Computed values

formula	symmetry	system	theory	remark	average DOS within approximately ±0.4 eV of the Fermi level [states/eV per atom]
Zr₂TiMo₃N₆ (zirconium titanium molybdenum nitride)	P312	nitrogen-site oxygen, 1/18 substitution	r²SCAN	doubtful: the cells may differ in a second way, such as a distortion that only some of them made, so their differences needn't come from the stated change	0.314